Calculations on KSrGaH6 (space group F-43m) with r2SCAN+rVV10 yield a computed minimum direct energy gap of 2.50 eV.
Calculations on In2(BF4)F (space group P-1) with HSE06 yield a computed minimum direct energy gap of 2.68 eV.
Calculations on RbCdAs (space group P63/mmc) with HSE06 yield a computed minimum direct energy gap of 0.49 eV.
With HSE06, we obtain for NaAcS2 (space group R-3m) a computed minimum direct energy gap of 4.02 eV.